First-principles data

[rev-vdW-DF2] SiH2Cl(ads) on CoSi2(111) with Si termination: shortest Si-Co distance (adsorbate Si, surface Co) = 2.35 Å, minimum Si-Si bond length between adsorbate and surface = 2.82 Å, silicon–hydrogen bond length in the adsorbate = 1.50 Å, silicon–chlorine bond length in the adsorbate = 2.12 Å